Relaxed structures from a DFT study of Cd on Ga's site at the threading screw (c-type) dislocation in GaN (P63mc)

They can include metastable forms and reference structures, such as a clean host or a free molecule. Learned potentials proposed many of the starting structures, and made any amorphous part.

The defect in the dipole's cell (CdGa335N336, net moment 1 μB), relaxed in r2SCAN:
672
Lattice="17.5781 -19.2567 2.5678 20.6375 19.2567 -2.5087 0 0 10.3674" pbc="T T T"
N 15.399 13.263 -1.377
N 16.977 10.519 -1.335
N 23.314 10.565 -1.301
N 24.896 13.331 -1.288
N 20.142 10.551 -1.239
N 18.55 13.311 -1.178
N 21.723 13.325 -1.154
N 23.293 16.095 -0.984
Ga 13.75 8.689 -0.92
Ga 26.522 8.734 -0.886
N 20.121 16.086 -0.935
Ga 15.354 11.43 -0.793
Ga 15.345 5.944 -0.661
Ga 24.92 5.993 -0.679
Ga 16.946 8.692 -0.682
Ga 23.329 8.731 -0.666
Ga 24.925 11.48 -0.729
Ga 20.136 8.717 -0.596
Ga 18.537 11.458 -0.613
Ga 21.731 11.472 -0.593
Ga 16.933 14.207 -0.562
Ga 18.543 5.959 -0.511
Ga 21.732 5.98 -0.514
Ga 20.127 14.214 -0.45
Ga 23.321 14.224 -0.504
Ga 23.321 3.246 -0.351
Ga 16.953 3.211 -0.331
Ga 20.142 3.225 -0.283
N 4.246 3.239 -0.249
Ga 18.521 16.956 -0.223
Ga 21.705 16.966 -0.215
Ga 12.196 0.461 0.017
Ga 15.383 0.466 -0.013
Ga 18.565 0.47 -0.003
Ga 21.732 0.484 0.002
Ga 24.867 0.516 -0.025
N 32.804 3.214 0.021
N 7.493 3.227 0.057
N 9.261 0.387 0.233
Ga 2.63 2.287 0.236
Ga 23.352 -2.266 0.367
Ga 5.826 2.285 0.354
Ga 34.455 2.259 0.402
Ga 13.824 -2.283 0.478
N 9.052 5.944 0.498
N 31.233 5.974 0.482
Ga 26.504 -2.273 0.575
Ga 31.247 2.257 0.673
N 29.575 3.229 0.659
N 10.622 8.698 0.688
N 29.658 8.737 0.738
Ga 24.973 -5.031 0.757
N 8.947 -3.144 0.776
N 10.739 3.209 0.804
N 7.43 -5.922 0.92
Ga 12.244 -5.02 0.907
Ga 10.633 -2.242 0.936
Ga 9.049 2.383 0.87
Ga 7.393 5.029 0.87
Ga 32.873 5.024 0.862
N 28.064 5.977 0.933
N 12.222 5.938 0.967
N 13.795 8.69 1.036
Ga 10.652 -7.766 1.142
Ga 28.122 -5.03 1.149
Ga 8.987 7.775 1.143
N 26.486 8.739 1.069
N 31.506 -3.257 1.167
N 15.396 11.431 1.16
N 24.899 11.5 1.226
N 5.813 -3.162 1.318
N 26.467 3.214 1.332
Ga 29.716 5.043 1.32
N 15.373 5.915 1.296
N 24.894 5.973 1.276
N 16.967 8.681 1.272
N 23.311 8.729 1.288
N 18.554 11.464 1.341
Ga 29.739 -7.8 1.436
Ga 9.063 -4.981 1.363
Cd 29.637 -2.13 1.389
N 13.8 3.133 1.434
Ga 10.583 5.02 1.387
N 18.553 5.93 1.444
N 21.728 5.952 1.441
N 20.138 8.708 1.357
N 21.725 11.483 1.361
N 16.98 14.227 1.395
Ga 7.478 -7.766 1.5
N 34.538 -3.165 1.545
Ga 12.165 7.781 1.532
Ga 28.116 7.815 1.548
N 20.139 14.239 1.504
N 23.309 14.255 1.451
N 16.972 3.163 1.626
N 23.325 3.192 1.606
Ga 13.759 10.529 1.646
Ga 31.345 -5.063 1.696
N 7.161 -0.37 1.664
N 28.191 0.473 1.749
N 20.152 3.179 1.673
Ga 26.523 10.573 1.718
N 18.557 16.999 1.731
N 21.715 17.004 1.739
Ga 5.876 -5.028 1.787
N 4.16 -0.39 1.81
Ga 28.101 2.381 1.841
Ga 26.519 5.086 1.814
Ga 15.348 7.777 1.838
Ga 24.927 7.824 1.849
Ga 7.396 -2.251 1.89
N 1.017 -0.408 1.863
N 32.842 -0.363 1.909
N 36.056 -0.407 1.94
N 15.413 0.393 1.943
N 24.955 0.432 1.937
Ga 13.752 5.023 1.864
Ga 16.954 10.52 1.897
Ga 23.332 10.566 1.929
Ga 15.376 13.247 1.851
Ga 24.929 13.322 1.94
N 12.25 0.287 1.972
N 18.587 0.417 1.954
N 21.769 0.428 1.96
Ga 12.229 2.217 2.05
Ga 18.546 7.787 1.997
Ga 21.737 7.808 2.001
Ga 20.14 10.548 1.992
Ga 16.95 5.039 2.094
Ga 23.333 5.067 2.08
Ga 18.543 13.287 2.05
Ga 21.733 13.304 2.075
Ga 4.248 -2.278 2.192
Ga 32.894 -2.308 2.176
N 29.447 -0.1 2.215
N 2.617 2.351 2.192
Ga 20.145 5.051 2.159
Ga 23.323 16.059 2.243
N 15.392 -16.03 2.318
N 18.606 -16.024 2.257
N 17.016 -2.337 2.272
N 20.207 -2.326 2.252
N 23.41 -2.318 2.328
Ga 8.804 0.343 2.308
Ga 15.38 2.286 2.312
Ga 24.929 2.328 2.273
N 5.803 2.379 2.303
Ga 20.132 16.043 2.294
N 13.837 -2.362 2.43
Ga 18.563 2.299 2.391
Ga 21.748 2.31 2.387
N 34.445 2.346 2.362
N 17 -13.29 2.507
N 20.211 -13.286 2.51
N 18.615 -5.072 2.477
N 21.814 -5.064 2.52
N 18.609 -10.549 2.604
N 17.012 -7.813 2.626
N 20.214 -7.808 2.609
N 15.42 -5.08 2.58
N 26.657 -2.319 2.563
Ga 2.597 0.462 2.595
Ga 5.715 0.474 2.586
N 13.79 -13.29 2.662
N 23.424 -13.293 2.688
N 15.404 -10.551 2.685
N 21.816 -10.548 2.678
N 23.417 -7.802 2.743
N 25.017 -5.047 2.716
Ga 13.845 -0.46 2.749
Ga 17.005 -0.454 2.694
Ga 20.18 -0.446 2.693
Ga 23.362 -0.431 2.713
Ga 26.551 -0.417 2.704
Ga 34.468 0.441 2.709
Ga 37.649 0.453 2.679
Ga 31.348 0.6 2.727
N 31.246 2.478 2.666
Ga 17.012 -16.975 2.812
N 13.814 -7.814 2.794
N 8.964 2.269 2.827
N 7.422 5.057 2.823
N 32.856 5.098 2.817
N 25.018 -10.555 2.909
N 12.202 -10.534 2.913
N 12.233 -5.089 2.859
N 10.679 -2.421 2.896
N 26.608 -7.8 3.022
Ga 18.616 -3.202 2.97
Ga 21.804 -3.192 3.001
Ga 4.201 3.211 2.977
Ga 15.417 -14.228 3.134
Ga 18.607 -14.222 3.063
Ga 21.792 -14.222 3.147
N 10.611 -7.768 3.099
N 28.22 -5.043 3.122
Ga 15.444 -3.21 3.062
Ga 10.717 -0.535 3.104
N 9.033 7.761 3.101
Ga 17.017 -11.471 3.238
Ga 20.203 -11.466 3.237
Ga 17.029 -5.961 3.198
Ga 20.212 -5.953 3.172
Ga 25.016 -3.164 3.161
Ga 32.897 3.224 3.248
Ga 15.432 -8.718 3.341
Ga 18.616 -8.713 3.252
Ga 21.801 -8.708 3.314
Ga 23.399 -5.941 3.293
N 9.011 -4.989 3.324
Ga 7.377 3.177 3.27
N 10.628 4.966 3.348
N 29.638 5.056 3.28
Ga 13.83 -11.467 3.391
Ga 23.385 -11.47 3.397
N 29.791 -7.805 3.394
Ga 13.855 -5.972 3.381
Ga 12.303 -3.239 3.362
Ga 24.98 -8.713 3.526
N 7.434 -7.75 3.457
N 12.208 7.745 3.49
N 28.07 7.807 3.504
Ga 12.241 -8.7 3.571
Ga 26.572 -5.946 3.579
N 13.798 10.517 3.601
Ga 10.654 -11.458 3.685
Ga 10.656 -5.93 3.726
N 31.43 -5.088 3.652
N 5.845 -4.978 3.745
Ga 28.259 -3.218 3.7
N 29.984 -2.404 3.664
Ga 8.98 5.921 3.722
Ga 31.298 5.962 3.709
N 26.489 10.571 3.673
N 7.429 -2.17 3.848
N 27.978 2.306 3.805
N 13.799 4.981 3.822
N 26.465 5.059 3.77
N 15.381 7.757 3.793
N 24.897 7.811 3.803
N 16.974 10.526 3.849
N 15.393 13.286 3.803
Ga 9.065 -8.688 3.903
Ga 28.155 -8.718 3.859
Ga 29.667 3.239 3.889
N 18.558 7.775 3.95
Ga 10.575 8.692 3.916
N 20.142 10.551 3.945
N 23.314 10.566 3.883
N 24.896 13.332 3.896
Ga 29.763 -5.973 4.022
Ga 9.08 -3.163 3.98
N 12.243 2.174 3.995
Ga 10.566 3.134 3.997
N 16.971 5.008 4.048
N 23.309 5.042 4.034
N 21.728 7.796 3.954
Ga 29.705 8.729 3.966
N 18.549 13.311 4.006
N 21.722 13.326 4.03
Ga 7.479 -5.926 4.148
N 33.01 -2.252 4.131
N 4.255 -2.231 4.147
N 20.144 5.025 4.112
Ga 29.79 -0.661 4.221
N 24.885 2.291 4.226
Ga 12.156 5.926 4.195
Ga 28.111 5.987 4.163
N 20.118 16.084 4.25
N 23.292 16.095 4.2
N 15.386 2.244 4.266
N 18.563 2.263 4.345
N 21.734 2.275 4.341
Ga 13.753 8.69 4.265
Ga 26.522 8.737 4.298
Ga 31.432 -3.313 4.443
Ga 15.352 11.441 4.389
Ga 5.896 -3.174 4.543
N 2.641 0.501 4.548
N 5.846 0.534 4.518
Ga 15.346 5.944 4.523
Ga 24.919 5.998 4.507
Ga 16.944 8.696 4.502
Ga 23.328 8.733 4.519
Ga 24.925 11.481 4.455
N 16.981 -0.491 4.648
N 20.166 -0.482 4.647
N 37.668 0.494 4.633
Ga 26.5 3.282 4.572
Ga 20.136 8.717 4.588
Ga 18.537 11.458 4.572
Ga 21.73 11.472 4.592
Ga 16.936 14.204 4.628
N 13.778 -0.509 4.705
N 23.333 -0.476 4.668
N 26.457 -0.458 4.673
N 31.315 0.464 4.699
N 34.489 0.49 4.664
Ga 13.744 3.196 4.656
Ga 18.543 5.96 4.673
Ga 21.733 5.979 4.67
Ga 20.127 14.213 4.734
Ga 23.321 14.224 4.68
N 17.004 -16.916 4.768
Ga 34.536 -3.229 4.765
Ga 23.326 3.246 4.834
N 18.602 -3.227 4.924
Ga 7.504 -0.403 4.902
Ga 27.991 0.616 4.898
N 4.246 3.238 4.934
Ga 16.955 3.21 4.853
Ga 20.146 3.223 4.901
N 18.604 -14.175 5.017
N 15.394 -3.231 5.018
N 21.808 -3.223 4.957
Ga 4.255 -0.449 5.043
Ga 18.518 16.954 4.962
Ga 21.703 16.965 4.969
N 15.406 -14.179 5.089
N 21.8 -14.169 5.1
N 20.215 -5.964 5.126
N 25.025 -3.213 5.122
Ga 1.053 -0.461 5.091
Ga 32.898 -0.504 5.112
N 10.464 -0.406 5.085
N 17.007 -11.441 5.192
N 20.209 -11.439 5.19
N 18.612 -8.703 5.205
N 17.008 -5.966 5.152
Ga 36.083 -0.474 5.164
Ga 12.198 0.461 5.2
Ga 15.386 0.466 5.171
Ga 18.572 0.469 5.181
Ga 21.747 0.482 5.187
Ga 24.9 0.515 5.153
N 7.493 3.225 5.241
N 32.823 3.227 5.209
N 13.808 -11.434 5.346
N 15.407 -8.701 5.294
N 21.817 -8.706 5.268
N 13.798 -5.96 5.338
N 23.424 -5.964 5.25
N 12.168 -3.204 5.325
N 23.41 -11.454 5.351
N 9.262 0.386 5.417
Ga 2.631 2.287 5.42
Ga 15.42 -16.059 5.543
Ga 18.601 -16.05 5.485
N 12.201 -8.696 5.528
N 25.016 -8.726 5.481
N 26.62 -5.974 5.536
Ga 17.009 -2.284 5.5
Ga 20.197 -2.28 5.478
Ga 23.387 -2.268 5.546
Ga 5.826 2.284 5.538
N 10.611 -11.451 5.642
Ga 34.465 2.263 5.588
Ga 17.014 -13.301 5.736
Ga 20.195 -13.296 5.739
N 10.592 -5.931 5.686
Ga 18.614 -5.035 5.706
Ga 21.802 -5.031 5.749
N 28.247 -3.201 5.675
Ga 13.826 -2.282 5.662
N 9.052 5.942 5.681
N 31.235 5.973 5.667
Ga 18.61 -10.544 5.834
N 28.203 -8.737 5.816
Ga 20.208 -7.788 5.838
Ga 15.429 -5.036 5.81
Ga 26.575 -2.258 5.782
N 29.601 3.219 5.84
Ga 13.841 -13.289 5.889
Ga 23.377 -13.305 5.914
Ga 15.429 -10.541 5.915
Ga 21.795 -10.544 5.907
N 9.021 -8.692 5.859
Ga 17.022 -7.789 5.857
Ga 24.988 -5.024 5.944
Ga 31.274 2.264 5.865
N 10.621 8.691 5.871
N 29.658 8.735 5.922
Ga 13.836 -7.787 6.025
Ga 23.394 -7.789 5.971
N 29.809 -5.971 5.977
N 8.947 -3.143 5.959
N 10.739 3.208 5.988
Ga 32.879 5.029 6.047
Ga 24.979 -10.561 6.135
Ga 12.243 -10.536 6.141
N 7.43 -5.921 6.104
Ga 12.245 -5.02 6.09
Ga 10.634 -2.241 6.12
Ga 9.049 2.382 6.054
Ga 7.393 5.027 6.053
N 28.069 5.97 6.118
Ga 26.568 -7.797 6.247
N 12.223 5.936 6.151
N 13.796 8.686 6.22
Ga 10.652 -7.764 6.326
Ga 28.154 -5.042 6.341
Ga 8.986 7.771 6.327
N 26.487 8.735 6.253
N 15.396 11.429 6.341
N 31.414 -3.19 6.376
N 24.9 11.499 6.41
Ga 9.064 -4.98 6.547
N 5.813 -3.162 6.501
N 26.508 3.174 6.527
Ga 29.718 5.032 6.504
N 15.374 5.914 6.479
N 24.907 5.958 6.462
N 16.968 8.68 6.455
N 20.14 8.706 6.541
N 23.315 8.723 6.472
N 18.554 11.464 6.526
N 21.726 11.482 6.545
Ga 29.745 -7.801 6.624
N 13.801 3.132 6.617
Ga 10.583 5.018 6.57
N 18.555 5.929 6.627
N 21.733 5.948 6.625
N 16.974 14.226 6.583
N 23.308 14.254 6.635
Ga 7.478 -7.765 6.684
N 34.528 -3.173 6.722
Ga 29.749 -2.264 6.729
Ga 12.165 7.778 6.715
Ga 28.117 7.81 6.731
N 20.137 14.238 6.688
N 7.161 -0.37 6.848
N 16.974 3.162 6.809
N 23.337 3.184 6.79
Ga 13.759 10.525 6.829
Ga 31.339 -5.06 6.883
N 28.275 0.351 6.875
N 20.156 3.178 6.856
Ga 26.523 10.571 6.901
N 18.544 16.995 6.914
N 21.711 17.003 6.923
Ga 5.876 -5.028 6.97
N 1.019 -0.409 7.047
N 4.161 -0.39 6.993
Ga 28.145 2.3 7.038
Ga 13.752 5.022 7.048
Ga 26.534 5.062 7.001
Ga 15.349 7.775 7.022
Ga 24.932 7.815 7.032
Ga 15.372 13.242 7.041
Ga 7.396 -2.251 7.073
N 32.875 -0.378 7.079
N 36.062 -0.411 7.123
N 15.415 0.392 7.127
N 18.59 0.417 7.137
N 21.778 0.425 7.143
N 24.986 0.411 7.117
Ga 16.954 10.519 7.08
Ga 23.334 10.563 7.113
Ga 24.928 13.321 7.123
N 29.552 -0.309 7.22
N 12.251 0.287 7.155
Ga 12.229 2.217 7.234
Ga 18.547 7.786 7.181
Ga 21.739 7.806 7.185
Ga 20.14 10.547 7.176
Ga 18.54 13.287 7.236
Ga 16.951 5.038 7.278
Ga 20.147 5.049 7.343
Ga 23.339 5.061 7.264
Ga 21.732 13.304 7.259
N 18.609 -16.023 7.44
Ga 4.248 -2.278 7.376
N 20.206 -2.327 7.433
Ga 32.912 -2.303 7.366
N 2.616 2.35 7.376
Ga 23.32 16.059 7.426
N 15.398 -16.027 7.501
N 17.016 -2.337 7.455
N 23.404 -2.325 7.504
Ga 8.804 0.343 7.492
Ga 15.382 2.285 7.496
Ga 24.942 2.311 7.456
N 34.443 2.339 7.548
N 5.803 2.378 7.487
Ga 20.125 16.043 7.477
N 13.837 -2.362 7.613
Ga 18.565 2.298 7.574
Ga 21.753 2.308 7.571
N 17.002 -13.288 7.69
N 20.211 -13.286 7.694
N 18.614 -5.072 7.66
N 21.812 -5.067 7.703
N 26.624 -2.342 7.749
N 13.795 -13.285 7.846
N 18.609 -10.549 7.787
N 17.012 -7.812 7.81
N 20.213 -7.809 7.792
N 15.42 -5.08 7.764
Ga 2.598 0.461 7.779
Ga 5.715 0.473 7.77
N 23.423 -13.296 7.871
N 21.815 -10.55 7.861
N 15.405 -10.55 7.869
N 23.413 -7.808 7.925
N 25.011 -5.062 7.899
Ga 13.846 -0.46 7.932
Ga 17.006 -0.454 7.877
Ga 20.183 -0.447 7.876
Ga 23.371 -0.437 7.895
Ga 26.572 -0.438 7.928
Ga 34.478 0.436 7.898
Ga 31.367 0.53 7.904
Ga 37.651 0.451 7.863
N 31.235 2.41 7.85
Ga 17.016 -16.974 7.996
N 13.814 -7.814 7.978
N 12.233 -5.089 8.042
N 8.963 2.268 8.01
N 7.421 5.055 8.007
N 32.848 5.078 8.002
N 25.014 -10.564 8.09
N 12.203 -10.533 8.097
N 10.679 -2.421 8.08
Ga 18.607 -14.222 8.247
N 26.598 -7.823 8.201
Ga 15.444 -3.21 8.245
Ga 18.614 -3.202 8.153
Ga 21.796 -3.194 8.183
Ga 4.2 3.21 8.161
Ga 15.42 -14.226 8.317
Ga 21.792 -14.224 8.33
N 10.611 -7.768 8.283
N 28.201 -5.122 8.28
Ga 24.982 -3.179 8.35
Ga 10.717 -0.535 8.288
N 9.031 7.758 8.285
Ga 17.017 -11.471 8.422
Ga 20.202 -11.467 8.421
Ga 18.615 -8.713 8.436
Ga 17.029 -5.961 8.382
Ga 20.209 -5.954 8.356
Ga 32.878 3.199 8.427
Ga 15.432 -8.718 8.525
Ga 21.797 -8.711 8.498
Ga 23.391 -5.95 8.478
N 9.01 -4.989 8.508
Ga 12.302 -3.239 8.546
Ga 7.376 3.176 8.454
N 10.628 4.965 8.532
N 29.635 5.036 8.466
Ga 13.831 -11.465 8.576
Ga 23.383 -11.475 8.58
N 7.434 -7.751 8.641
N 29.79 -7.817 8.58
Ga 13.855 -5.972 8.565
Ga 24.972 -8.725 8.71
N 29.913 -2.523 8.679
N 12.206 7.742 8.673
N 28.07 7.801 8.688
Ga 12.241 -8.7 8.755
Ga 26.556 -5.978 8.772
N 31.42 -5.109 8.827
Ga 28.145 -3.29 8.822
N 13.794 10.516 8.785
Ga 10.654 -11.459 8.869
Ga 10.656 -5.93 8.91
N 5.844 -4.978 8.929
Ga 8.979 5.919 8.906
Ga 31.293 5.951 8.892
N 26.489 10.569 8.857
Ga 28.151 -8.726 9.042
N 7.428 -2.17 9.032
N 27.964 2.245 8.99
N 13.798 4.98 9.005
N 26.465 5.047 8.954
N 15.38 7.756 8.977
N 24.898 7.807 8.986
Ga 9.065 -8.689 9.087
Ga 29.634 3.216 9.077
N 18.559 7.773 9.133
N 21.728 7.796 9.137
Ga 10.574 8.689 9.099
Ga 29.704 8.726 9.149
Ga 29.749 -5.985 9.212
Ga 9.079 -3.163 9.164
N 12.242 2.173 9.178
Ga 10.565 3.133 9.181
N 16.969 5.008 9.232
N 23.307 5.042 9.217
Ga 7.478 -5.926 9.332
N 32.985 -2.259 9.304
N 4.253 -2.232 9.331
Ga 29.699 -0.737 9.285
N 20.143 5.025 9.295
Ga 28.108 5.98 9.346
N 15.384 2.244 9.45
N 24.871 2.283 9.406
Ga 12.155 5.925 9.378
N 18.559 2.264 9.528
N 21.727 2.276 9.524
Ga 31.403 -3.331 9.614
Ga 5.895 -3.174 9.726
N 2.639 0.501 9.732
N 5.845 0.534 9.702
Ga 26.499 3.258 9.742
N 16.976 -0.492 9.831
N 20.154 -0.483 9.829
N 23.306 -0.479 9.847
N 37.663 0.491 9.818
Ga 13.743 3.196 9.84
N 13.776 -0.509 9.888
N 26.395 -0.476 9.888
N 31.273 0.394 9.865
N 34.476 0.48 9.853
N 17.003 -16.918 9.953
Ga 34.516 -3.228 9.956
N 18.592 -3.229 10.108
N 21.783 -3.226 10.139
Ga 7.504 -0.403 10.086
Ga 28.007 0.503 10.122
N 18.602 -14.176 10.201
N 15.39 -3.232 10.202
Ga 4.254 -0.449 10.227
N 15.404 -14.182 10.273
N 21.799 -14.17 10.283
N 17.004 -5.968 10.336
N 20.208 -5.968 10.31
N 24.953 -3.229 10.303
Ga 1.05 -0.461 10.275
Ga 32.872 -0.509 10.299
Ga 36.076 -0.477 10.349
N 10.463 -0.406 10.269
N 17.005 -11.444 10.376
N 20.207 -11.441 10.374
N 18.609 -8.705 10.389
N 23.409 -5.974 10.434
N 23.407 -11.458 10.534
N 13.804 -11.442 10.531
N 15.405 -8.705 10.479
N 21.812 -8.71 10.452
N 13.796 -5.962 10.522
N 12.166 -3.205 10.509
Ga 15.417 -16.061 10.728
Ga 18.6 -16.051 10.669
N 12.2 -8.699 10.712
N 25.006 -8.738 10.666
N 26.592 -6.005 10.727
N 28.05 -3.302 10.704
Ga 17.004 -2.284 10.685
Ga 20.183 -2.28 10.663
N 10.609 -11.459 10.826
Ga 17.012 -13.303 10.919
Ga 20.194 -13.298 10.923
N 10.591 -5.932 10.869
Ga 18.61 -5.036 10.89
Ga 21.794 -5.033 10.932
Ga 18.608 -10.545 11.018
N 9.021 -8.695 11.043
N 28.198 -8.743 11
Ga 17.02 -7.791 11.041
Ga 20.204 -7.79 11.022
Ga 15.426 -5.038 10.994
Ga 13.834 -13.299 11.072
Ga 23.375 -13.308 11.098
Ga 15.425 -10.546 11.099
Ga 21.793 -10.547 11.091
Ga 13.834 -7.789 11.208
Ga 23.389 -7.794 11.155
N 29.787 -5.968 11.169
Ga 24.976 -10.567 11.32
Ga 12.241 -10.541 11.324
Ga 26.559 -7.81 11.433
